Within DFT (r2SCAN), one impact of a neutral 25 eV C atom on pristine monoclinic HfO$_{2}$($\bar{1}$11) (at normal incidence, lateral offsets 0.80 Å from O (1.2 Å down from the top) and 1.59 Å from Hf (1.2 Å down from the top), surface at 0 K, at F$_{max}$ on the projectile) (remark: not checked against measurements; one trajectory, not a mean) is found to have a potential energy (relative to the slab at rest and the projectile far away) of 9.16 eV.